Computed values

When Al2Ga2NAs2P (Cm) is calculated with PBE, the average distance d_avg from P to the 4 nearest atoms is 2.446 Å and the average distance d_avg from As to the 4 nearest atoms is 2.433 Å. We ran PBE on AlGa2N2P (Cm) and found that its average distance d_avg from P to the 4 nearest atoms is 2.271 Å. We ran PBEsol on Al3InAs3P (Cm) and found that its average distance d_avg from P to the 4 nearest atoms is 2.425 Å and its average distance d_avg from As to the 4 nearest atoms is 2.496 Å. When In8SbPAs6 (Cm) is calculated with r2SCAN, the average distance d_avg from P to the 4 nearest atoms is 2.594 Å and the average distance d_avg from Sb to the 4 nearest atoms is 2.776 Å. When Al2Ga4N4SbP (Cm) is calculated with PBE, the average distance d_avg from P to the 4 nearest atoms is 2.366 Å and the average distance d_avg from Sb to the 4 nearest atoms is 2.714 Å. We ran PBE on Al5GaAsP5 (Pmm2) and found that its average distance d_avg from P to the 4 nearest atoms is 2.389 Å. When Pd2AsP3 (P1) is calculated with LDA, the average distance d_avg from P to the 4 nearest atoms is 2.284 Å. We ran PBEsol on AlGa3In2As3P3 (Cm) and found that its average distance d_avg from P to the 4 nearest atoms is 2.416 Å and its average distance d_avg from As to the 4 nearest atoms is 2.521 Å. We ran PBEsol on Ga10Sb7PAs2 (Pm) and found that its average distance d_avg from P to the 4 nearest atoms is 2.436 Å and its average distance d_avg from Sb to the 4 nearest atoms is 2.623 Å. We ran PBEsol on AlGa2In2As2P3 (Cm) and found that its average distance d_avg from P to the 4 nearest atoms is 2.437 Å and its average distance d_avg from As to the 4 nearest atoms is 2.525 Å. We ran PBE on Al2GaAs2P (Cm) and found that its average distance d_avg from P to the 4 nearest atoms is 2.400 Å and its average distance d_avg from As to the 4 nearest atoms is 2.475 Å. When InGa4As2P3 (P1) is calculated with PBEsol, the average distance d_avg from P to the 4 nearest atoms is 2.405 Å. We ran PBE on Al2GaInP4 (Pm) and found that its average distance d_avg from P to the 4 nearest atoms is 2.434 Å. We ran PBE on Al2Ga2AsP3 (Fmm2) and found that its average distance d_avg from P to the 4 nearest atoms is 2.392 Å. We ran PBE on Ga7As2P2Sb3 (P1) and found that its average distance d_avg from P to the 4 nearest atoms is 2.420 Å. When Ga6P5N (Cm) is calculated with PBEsol, the average distance d_avg from P to the 4 nearest atoms is 2.299 Å and the average distance d_avg from N to the 4 nearest atoms is 1.992 Å. We ran PBEsol on Al2Ga4P3N3 (Pm) and found that its average distance d_avg from P to the 4 nearest atoms is 2.286 Å. When Al2SbP (Cm) is calculated with PBE, the average distance d_avg from P to the 4 nearest atoms is 2.419 Å and the average distance d_avg from Sb to the 4 nearest atoms is 2.665 Å. When Ga4Al2SbPAs4 (C2) is calculated with PBEsol, the average distance d_avg from P to the 4 nearest atoms is 2.401 Å and the average distance d_avg from Sb to the 4 nearest atoms is 2.582 Å. We ran PBEsol on In4AlAs2P2Sb (C2) and found that its average distance d_avg from P to the 4 nearest atoms is 2.517 Å and its average distance d_avg from As to the 4 nearest atoms is 2.596 Å. We ran PBEsol on B6N3As2P (Cm) and found that its average distance d_avg from P to the 4 nearest atoms is 1.891 Å and its average distance d_avg from As to the 4 nearest atoms is 2.001 Å. We ran PBEsol on Ga3P2N (Cmc2_1) and found that its average distance d_avg from P to the 4 nearest atoms is 2.349 Å. When Al2In4N4AsP (Cm) is calculated with r2SCAN, the average distance d_avg from P to the 4 nearest atoms is 2.393 Å and the average distance d_avg from As to the 4 nearest atoms is 2.416 Å. We ran PBE on Ga2Al2AsPSb2 (Pm) and found that its average distance d_avg from P to the 4 nearest atoms is 2.473 Å and its average distance d_avg from As to the 4 nearest atoms is 2.533 Å.